N_O in a-InGaZnO4 (cooling rate 270 K/ps), threefold O site in the pristine host, with Zn at 1.93 Å and In at 2.06 and 2.13 Å; HSE06 (relaxed in HSE06) (remark: a learned potential made the glass; not checked against measurements, and a related check on crystals missed; one site in one model); reaction energy ΔE for V_O (charge 0) + ½N2 → filled site (charge -1) with E_F at the conduction band minimum (negative if favourable) 1.47 eV; reaction energy ΔE for V_O (charge +2) + ½N2 → filled site (charge -1) with E_F at the conduction band minimum (negative if favourable) 1.58 eV